DFT results

DFT (r2SCAN) gives K2Re3C2N2Se5 (space group P21/c, no. 14) a mean Bader atomic volume of potassium of 23.0 Å^3, a mean Bader atomic volume of rhenium of 14.1 Å^3, a mean Bader atomic volume of carbon of 11.9 Å^3, a mean Bader atomic volume of nitrogen of 23.2 Å^3 and a mean Bader atomic volume of selenium of 33.4 Å^3. DFT (r2SCAN) predicts that Pb2Eu2O7 pyrochlore has an energy above the hull (EAH) of 0.0 meV/atom, a cohesive energy per atom of 4.75 eV per atom, a ρ of 8.80 g/cm3 and an E_form (SOC) of -2.005 eV per atom. r²SCAN+U predicts that Sr2V3O8 (space group C2/m, no. 12) has a Curie point of 39 K, a mean-field ordering temperature of 98 K, a Curie–Weiss temperature of 95 K, a magnon bandwidth W of 96 meV, a stiffness constant D in the magnon dispersion E = Dq² of 40 meV Å² and a micromagnetic exchange stiffness of 0.28 pJ/m. DFT (r2SCAN) predicts that CaNbVIr2 (space group I-4m2, no. 119) has a 450 nm reflectance of 41 %, a 550 nm reflectance of 47 %, a 633 nm reflectance of 46 % and a 650 nm reflectance of 45 %. DFT (r2SCAN) gives DyPtBi (space group F-43m, no. 216) an incompressibility of 100 GPa. DFT (r2SCAN) predicts that Ca2Pd3AgAl4 (space group P-4m2, no. 115) has an atomic volume of 19.3 Å^3/atom. DFT (r2SCAN) gives Ca6N3HCl2 (space group P-3m1, no. 164) an electron eff. mass (ab plane) of 0.90 m_e and a me*[001] of 1.5 m_e. r²SCAN+rVV10 gives Cs3SrPb2Cl9 (space group P-3m1) a hole effective mass in the ab plane of 0.66 m_e and a c-axis hole effective mass of 0.67 m_e.